Simulation summary

B3LYP-D4/C-PCM with 12 explicit outer waters predicts that [WO2(OH)(H2O)3]+ (solvent: water) (singlet octahedral complex) has an average W–O(oxo) bond length of 1.745 Å, a mean W–O(hydroxo) distance of 1.877 Å, a mean W–O(water) bond distance of 2.189 Å, an average hydrogen-bond number ⟨NHB⟩ (donor: solute, acceptor: outer waters) of 7 and an average number of hydrogen bonds accepted from outer-sphere water molecules of 3.5.
DFT-PBEsol predicts that polar orthorhombic HfO2 (space group 29) with cation-site Ca at 3.12% and compensating O vacancies on 1.56% of the O sublattice ((111) film under +1% biaxial strain, one quasirandom Hf31CaO63 supercell, lowest of the unconstrained polarization-reversal paths found, 32 f.u. reversed) (remark: not checked against measurements) has a polarization switching barrier of 49.8 meV per formula unit.
optB88-vdW//rev-vdW-DF2 gives BBB_ad → B2_ad + B_ad on RhSi(011) (MnP-type, Si-terminated, axes b < a < c) (remark: the same calculation in rev-vdW-DF2 missed its lab check) an Ea from the adsorbed reactant of 0.90 eV.
scalar-relativistic ωB97M-V gives an isolated system of one neutral molybdenum atom and one neutral tantalum atom (lowest electronic state found, relative to the separated-atom limit) (remark: not checked against measurements; lacks spin-orbit coupling, which matters here) an interatomic potential at 1.1 Å of 125.7 eV, an interatomic potential at 1.2 Å of 74.24 eV, an interatomic potential at 1.3 Å of 42.72 eV, an interatomic potential at 1.4 Å of 23.33 eV, an interatomic potential at 1.5 Å of 11.61 eV and an interatomic potential at 1.6 Å of 4.822 eV.
PBEsol ΔSCF on HSE06 geometries gives the mean line of the regular O atoms inside the amorphous Al2O3 in a stack of all-amorphous Al2O3-on-SiO2 stack (remark: one small model of the interface) an O 1s BE vs. amorphous Al2O3 VBM (calibrated to one measured line) of 529.80 eV.
PBE0-D3(BJ) on r2SCAN+rVV10 geometries predicts that the reaction Si-O + NH3 → Si-NH2 + H-O of one molecule with one Si-O bond in vitreous SiO2 (single typical site: bond length 1.63 Å, Si under attack with 4 O neighbors, departing O with 2 Si neighbors and a bond angle of 126°) (remark: barely checked against measurements; a learned potential made the glass; probably about 0.2 eV too low, to judge by coupled cluster on molecules) has a TS energy (relative to the isolated molecule and bare glass) of 1.73 eV.
LDA on r2SCAN+rVV10 geometries predicts that Al substituting for Zr at the 180° domain wall on (010) in ferroelectric orthorhombic (Pca2_1) ZrO2 (Pbca-like wall, tetragonal mode reversed, polar layers in registry, charge state -1, defect at (0, 0, 0) in the nonpolar parent cell, one defect per 54 Å² of wall) (remark: not checked against measurements; uncorrected for its images' field, which can attract the wall) has a defect–wall interaction energy, with attraction counted as positive of 0.012 eV and an unsigned energy difference of the defect between the two domains of 0.002 eV.
r2SCAN-D4//ωB97X-D3(BJ) predicts that the gas-phase dissociative ionization e⁻ + Ir(hfac)(C2H4) → Ir(C2H4)⁺ + hfac + 2 e⁻ (hfac: hexafluoroacetylacetonato) (remark: not checked against measurements) has a 0 K thermochemical limit for the reaction of 11.68 eV.
DFT (r2SCAN) gives an O atom (bonded to 3 In; to 4 In without the defect; 3.20 Å from the defect) at an O vacancy holding one H (charge +1; as H on metal; the missing O was bonded to 3 In and 1 Ga; nearest metals In at 1.9 Å, In at 2.5 Å, In at 2.6 Å, Ga at 2.7 Å and Zn at 3.0 Å) in amorphous oxide with a metal composition of In:Ga:Zn = 1:2:1 (remark: not checked against measurements; a learned potential made the glass; includes a lasting rearrangement of the glass; without the cell's charged background, about 0.2 eV higher per unit of positive charge; with the core hole its sign may differ) an initial-state O 1s core-level binding energy shift relative to the O average in the defect-free film of -0.03 eV and a change in the atom's initial-state O 1s binding energy on introducing the defect of 0.07 eV.
DFT-PBEsol predicts that Pt2CuIn (P4/mmm) (r2SCAN structure) has a Sharvin conductance per unit area through the (001) plane of 0.555 ×10¹⁵ S/m², a Sharvin conductance per unit area through the (100) plane of 0.417 ×10¹⁵ S/m², a Sharvin conductance per unit area through the (110) plane of 0.418 ×10¹⁵ S/m², a Sharvin conductance per unit area through the (101) plane of 0.512 ×10¹⁵ S/m² and a Sharvin conductance per unit area through the (111) plane of 0.487 ×10¹⁵ S/m².
CCSD(T)//ωB97X-D3(BJ) gives O atom loss from gaseous SnOI to form SnI (remark: not checked against measurements) a 0 K bond dissociation energy of 3.32 eV.
B3LYP-D4/C-PCM predicts that the first transition state in the aqueous cleavage of the Si-O bond of Si(OH)3-OPO(OH)2 (a cluster model of phosphosilicate glass) by H3PO4 (3 further explicit waters, etchant at 1 mol/L, associative path; at this point: Si-O forms) has a Si-O bond distance (bond to the leaving group) of 1.658 Å, an imaginary-mode frequency νi (magnitude) of 112 cm⁻¹, an internuclear distance of the nascent Si–O bond of 2.205 Å and a bond angle between the attacking and departing groups of 83 deg.